With HSE03, we obtain for the (100) facet of LiFeCl4 (I-4) (11.1 Å thick) a largest single-site spin moment (m_max) of 4.005 Bohr magnetons.
With PBEsol, we obtain for W2MoVO8 (Cmmm) (remark: doubtful) a density of states within about 0.4 eV of the Fermi energy of 0.431 states/eV per atom, a spin polarization around the Fermi energy of 0.35 %, a GH of 125.6 GPa, a Hill Young's modulus EH of 325.7 GPa, a largest single-site spin moment (m_max) of 0.842 Bohr magnetons and a Voigt-Reuss-Hill Poisson ratio ν_VRH of 0.296.
Calculations on a neutral La vacancy (V_La) in LaLuAl2O6 (Imm2) (40-atom cell, chemical potentials of the pure elements) with r2SCAN yield a defect formation enthalpy ΔHf of 13.9 eV.
With PET-OMat-S (machine-learned potential), we obtain for LaFeCN (P4/nmm) a bulk elastic modulus of 168 GPa.
With PBEsol+DMFT, we obtain for Na3LiRu4O8 (C2/m) a largest paramagnetic-state d-shell local moment at long times of 0.512 Bohr magnetons, a maximum instantaneous local moment of a d shell of 1.488 Bohr magnetons and a quasiparticle mass renormalization of 1.556.
With MACE-MPA-0 (machine-learned potential), we obtain for W2VReS8 (Imm2) (remark: doubtful: it includes the strain energy of another functional's geometry) a formation energy per atom of -0.7 eV per atom.
With HISS, we obtain for Ca3VN3 (Cmcm) a calculated E_gap of 2.4 eV.
Calculations on Ca3ScCoO6 (R-3c) with HSE03 yield a calculated widest DOS gap near the Fermi level EF of 4.340 eV and a calculated gap between the highest occupied and lowest unoccupied levels of 4.340 eV.